DFT results

orthorhombic MgZn₃O₄ (space group No. 65), uniaxial strain ∥ [100]: -1.6%; r2SCAN meta-GGA; mean lattice thermal conductivity at 300 K 10.33 W/(m K); mean lattice thermal conductivity at 300 K with a single isotope of each element 10.47 W/(m K)
SrCaF4 (space group I41/amd); HSE06 hybrid DFT; lowest optical phonon at the zone centre (negative if imaginary) 99.24 cm⁻¹
Lu2Sc2N2O3 (space group Cm); OFR2 (remark: doubtful: it includes the strain energy of another functional's geometry); energy of formation -2.74 eV per atom
orthorhombic VPd₂ (space group No. 63); DFT-LDA (remark: doubtful: it includes the strain energy of another functional's geometry); energy of formation -0.26 eV per atom